We ran DD-r2SCANH+SOC on SrGeF6 (Fm-3m) ((111) in-plane biaxial strain of +1.2%) and found that its calculated band gap E_g is 13.43 eV.